{"compound": "CrCp2 adsorbed on α-cristobalite SiO2(101) with 4.9 single silanols per nm²", "system": "molecular adsorption, coverage 0.61 nm⁻²", "method": "RPBE-D3//r2SCAN+rVV10", "remark": "the same calculation in r2SCAN+rVV10 missed its lab check", "adsorption energy, defined as E(adsorbate/surface) − E(surface) − E(free adsorbate) [eV]": -0.66}
{"compound": "AlMe2Cl adsorbed on 4H-SiC(0001), with one OH on each top Si atom", "system": "molecular adsorption, coverage 1.02 nm⁻²", "method": "ωB97M-V//r2SCAN+rVV10", "remark": "not checked against measurements; an idealized termination; counts from the monomer, though the vapour can be largely dimers", "adsorption energy, defined as E(adsorbate/surface) − E(surface) − E(free adsorbate) [eV]": -1.01}
{"compound": "Ru(cymene)(chd) adsorbed on Ru(10-15)", "system": "chd: 1,3-cyclohexadiene, cymene: p-cymene", "method": "r2SCAN+rVV10//rev-vdW-DF2", "remark": "the same calculation in rev-vdW-DF2 missed its lab check", "energy of adsorption (negative = exothermic) [eV]": -6.40, "formation energy, ΔE_form, using solid Ru, CH4 gas and H2 gas as references [eV]": 11.47}
{"compound": "Ni(EtCp)2 adsorbed on Al/Ni-terminated NiAl(110)", "method": "optB88-vdW//rev-vdW-DF2", "remark": "the same calculation in rev-vdW-DF2 missed its lab check", "energy of adsorption (negative = exothermic) [eV]": -1.14, "formation energy, ΔE_form, using solid Ni, CH4 gas and H2 gas as references [eV]": 13.92}
{"compound": "Ta(NtBu)(NEt2)3 adsorbed on fluorinated wurtzite ZnO(10-10), with 11.9 F per nm²", "system": "molecular adsorption, coverage 0.50 nm⁻²", "method": "RPBE-D3//r2SCAN+rVV10", "remark": "not checked against measurements; the surface is metastable, as it has a lower form; a bond of the surface opens", "adsorption energy, defined as E(adsorbate/surface) − E(surface) − E(free adsorbate) [eV]": -2.07}
{"compound": "Al-terminated γ-TiAl(110) surface with adsorbed Al(CH3CH(CH3)O)(C2H5)2", "method": "rev-vdW-DF2", "remark": "this method missed its lab check; some starts fell apart, so it may be short-lived", "energy of adsorption (negative = exothermic) [eV]": -2.04, "formation energy ΔEf with respect to solid aluminum and gaseous CH4, H2O and H2 [eV]": 2.17}
{"compound": "HNMe2 adsorbed on Si(100)-(2×1), with one NH2 and one H on each dimer, and every NH2 on the same side of the row", "system": "molecular adsorption, coverage 0.85 nm⁻²", "method": "r2SCAN+rVV10", "remark": "not checked against measurements", "adsorption energy, defined as E(adsorbate/surface) − E(surface) − E(free adsorbate) [eV]": -0.49}
{"compound": "SiH4 adsorbed on amorphous Al2O3 with 7.2 F per nm²", "system": "molecular adsorption, coverage 0.90 nm⁻²", "method": "RPA@PBEsol//r2SCAN+rVV10", "remark": "not checked against measurements; one small patch, and a learned potential made the glass; the surface is metastable, as it has a lower form", "adsorption energy, defined as E(adsorbate/surface) − E(surface) − E(free adsorbate) [eV]": -0.31}
{"compound": "Hf(MeCp)2Me(OMe) adsorbed on hydroxylated monoclinic ZrO2(-111), with 4.5 bridging OH per nm²", "system": "molecular adsorption, coverage 0.75 nm⁻²", "method": "rev-vdW-DF2//r2SCAN+rVV10", "remark": "not checked against measurements", "adsorption energy, defined as E(adsorbate/surface) − E(surface) − E(free adsorbate) [eV]": -1.23}
{"compound": "fluorinated m-HfO2(-111) (18.3 F/nm²) with adsorbed SOCl2", "system": "molecular adsorption, coverage 0.76 nm⁻²", "method": "r2SCAN+rVV10", "remark": "not checked against measurements; the surface is metastable, as it has a lower form; a bond of the surface opens", "adsorption energy, defined as E(adsorbate/surface) − E(surface) − E(free adsorbate) [eV]": -0.78}
{"compound": "H2 on Cl-terminated Si0.5Ge0.5(100)-(2×1), with one Cl per dimer atom", "system": "molecular adsorption, coverage 0.82 nm⁻²", "method": "ωB97M-V//r2SCAN+rVV10", "remark": "not checked against measurements; one random arrangement of the alloy", "adsorption energy, defined as E(adsorbate/surface) − E(surface) − E(free adsorbate) [eV]": -0.05}
{"compound": "CoF2 adsorbed on the Co/Si-terminated CoSi(100) surface", "method": "optB88-vdW//rev-vdW-DF2", "remark": "the same calculation in rev-vdW-DF2 missed its lab check; some starts fell apart, so it may be short-lived", "energy of adsorption (negative = exothermic) [eV]": -3.06, "formation energy, ΔE_form, using solid Co, HF gas and H2 gas as references [eV]": -0.82}
{"compound": "H2O adsorbed on TiN(111) with F occupying all sites of the next N layer", "system": "molecular adsorption, coverage 1.08 nm⁻²", "method": "rev-vdW-DF2", "remark": "not checked against measurements; an idealized termination", "adsorption energy, defined as E(adsorbate/surface) − E(surface) − E(free adsorbate) [eV]": -0.11}
{"compound": "CH4 on Si-terminated C54-TiSi2(111)", "method": "r2SCAN+rVV10//rev-vdW-DF2", "remark": "the same calculation in rev-vdW-DF2 missed its lab check", "energy of adsorption (negative = exothermic) [eV]": -0.13}
{"compound": "AlMe2Cl adsorbed on bare anatase TiO2(101)", "system": "molecular adsorption, coverage 0.86 nm⁻²", "method": "rev-vdW-DF2//r2SCAN+rVV10", "remark": "not checked against measurements; counts from the monomer, though the vapour can be largely dimers", "adsorption energy, defined as E(adsorbate/surface) − E(surface) − E(free adsorbate) [eV]": -1.81}
{"compound": "CHF3 + clean bixbyite In2O3(111) system", "system": "molecular adsorption, coverage 0.56 nm⁻²", "method": "HSE06-D3//r2SCAN+rVV10", "remark": "not checked against measurements", "adsorption energy, defined as E(adsorbate/surface) − E(surface) − E(free adsorbate) [eV]": -0.50}
{"compound": "SiH3OC(CF3)(CHC(CF3)(O)) on the (211) surface of iridium", "method": "rev-vdW-DF2", "remark": "this method missed its lab check; some starts fell apart, so it may be short-lived", "energy of adsorption (negative = exothermic) [eV]": -2.66, "formation energy with gas-phase H2O, CH4, SiH4, HF and H2 molecules as reference [eV]": 6.86}
{"compound": "HN(CH3)2 adsorbed on Si-terminated TiSi(210) (axes b < c < a)", "method": "RPBE//rev-vdW-DF2", "remark": "the same calculation in rev-vdW-DF2 missed its lab check", "energy of adsorption (negative = exothermic) [eV]": -0.64, "formation energy referenced to gas-phase CH4, NH3 and H2 [eV]": 1.55}
{"compound": "AlMeCl2 adsorbed on bare NiSi(010), in the setting Pnma, whose b is the shortest axis", "system": "molecular adsorption, coverage 0.89 nm⁻²", "method": "vdW-DF2", "remark": "not checked against measurements; the thin slab distorts; counts from the monomer, though the vapour can be largely dimers; the surface is metastable, as it has a lower form; at best metastable, as a reacted form is lower in r2SCAN+rVV10", "adsorption energy, defined as E(adsorbate/surface) − E(surface) − E(free adsorbate) [eV]": -1.06}
{"compound": "AlH(N(CH3)2)2 adsorbed on Al/Co-terminated CoAl(110)", "method": "r2SCAN+rVV10//rev-vdW-DF2", "remark": "the same calculation in rev-vdW-DF2 missed its lab check; some starts fell apart, so it may be short-lived; the slab's lower magnetic state isn't used", "energy of adsorption (negative = exothermic) [eV]": -3.61, "formation energy ΔEf with respect to solid aluminum and gaseous CH4, NH3 and H2 [eV]": 0.62}
{"compound": "SiF2I2 on the Ru/Si-terminated CsCl-type RuSi(110) surface", "method": "rev-vdW-DF2", "remark": "this method missed its lab check; an adsorbed state has a lower form, perhaps behind a barrier", "energy of adsorption (negative = exothermic) [eV]": -0.87, "formation energy referenced to gas-phase HF, SiH4, HI and H2 [eV]": -4.63}
{"compound": "H adatom on the bare β-Si3N4(0001) surface", "system": "adsorbate loading of 0.67 per nm²", "method": "RPBE-D3//r2SCAN+rVV10", "remark": "not checked against measurements; the surface is metastable, as it has a lower form", "adsorption energy, defined as E(adsorbate/surface) − E(surface) − E(free adsorbate) [eV]": -3.15, "adsorption energy using one-half the total energy of free H2 as the zero [eV]": -0.86}
{"compound": "MoCl4_ads on molybdenum (111)", "method": "RPBE//rev-vdW-DF2", "remark": "the same calculation in rev-vdW-DF2 missed its lab check; some starts fell apart, so it may be short-lived", "energy of adsorption (negative = exothermic) [eV]": -3.80, "formation energy, ΔE_form, using solid Mo, HCl gas and H2 gas as references [eV]": -4.49}
{"compound": "cyclo[CH2CH2CH2CH2CH2] adsorbate on the Si-terminated (110) surface of Mo3Si", "method": "r2SCAN+rVV10//rev-vdW-DF2", "remark": "the same calculation in rev-vdW-DF2 missed its lab check", "energy of adsorption (negative = exothermic) [eV]": -0.52, "ΔE_form (ref. CH4(g) and H2(g)) [eV]": 3.41}
{"compound": "SiH(NMe2)3 adsorbed on bare Rh(111)", "system": "molecular adsorption, coverage 1.01 nm⁻²", "method": "rev-vdW-DF2", "remark": "the same calculation in r2SCAN+rVV10 missed its lab check; partly dissociated, with a bond stretched by over 18%; at best metastable, as a reacted form is lower in r2SCAN+rVV10", "adsorption energy, defined as E(adsorbate/surface) − E(surface) − E(free adsorbate) [eV]": -2.19}
{"compound": "EtNH2 adsorbed on bare Ge(100), with buckled dimers (p(2×2))", "system": "molecular adsorption, coverage 0.78 nm⁻²", "method": "HSE06-D3//r2SCAN+rVV10", "remark": "the same calculation in r2SCAN+rVV10 missed its lab check", "adsorption energy, defined as E(adsorbate/surface) − E(surface) − E(free adsorbate) [eV]": -1.58}
{"compound": "atomic F adsorbed on hydroxylated hexagonal La2O3(0001), with 10.0 OH per nm²", "system": "adsorbate loading of 0.83 per nm²", "method": "rev-vdW-DF2//r2SCAN+rVV10", "remark": "not checked against measurements; one of several forms of this termination; the surface is metastable, as it has a lower form", "adsorption energy, defined as E(adsorbate/surface) − E(surface) − E(free adsorbate) [eV]": -3.60, "adsorption energy using one-half the total energy of free F2 as the zero [eV]": -2.42}
{"compound": "TiCl4 adsorbed on bare rutile GeO2(110)", "system": "coverage 0.93 per nm², intact", "method": "r2SCAN+rVV10", "remark": "not checked against measurements; partly dissociated, with a bond stretched by over 18%; depends on the slab's thickness; at best metastable, as a reacted form is lower in r2SCAN+rVV10", "adsorption energy, defined as E(adsorbate/surface) − E(surface) − E(free adsorbate) [eV]": -1.46}
{"compound": "MoO2Cl2 adsorbate on a bare β-Mo2N(001) slab", "system": "molecular adsorption, coverage 0.69 nm⁻²", "method": "vdW-DF2", "remark": "the same calculation in r2SCAN+rVV10 missed its lab check; the surface is metastable, as it has a lower form", "adsorption energy, defined as E(adsorbate/surface) − E(surface) − E(free adsorbate) [eV]": -4.30}
{"compound": "C2H6/GaN(10-10), clean surface", "system": "molecular adsorption, coverage 1.01 nm⁻²", "method": "rev-vdW-DF2//r2SCAN+rVV10", "remark": "not checked against measurements", "adsorption energy, defined as E(adsorbate/surface) − E(surface) − E(free adsorbate) [eV]": -0.31}
{"compound": "Si2H6/AlN(10-10), clean surface", "system": "molecular adsorption, coverage 1.08 nm⁻²", "method": "HSE06-D3//r2SCAN+rVV10", "remark": "not checked against measurements; at best metastable, as a reacted form is lower in r2SCAN+rVV10", "adsorption energy, defined as E(adsorbate/surface) − E(surface) − E(free adsorbate) [eV]": -1.07}
{"compound": "HfCl4(ads) on freestanding ML-WSe2", "system": "molecular adsorption, coverage 0.66 nm⁻²", "method": "ωB97M-V//r2SCAN+rVV10", "remark": "not checked against measurements", "adsorption energy, defined as E(adsorbate/surface) − E(surface) − E(free adsorbate) [eV]": -0.56}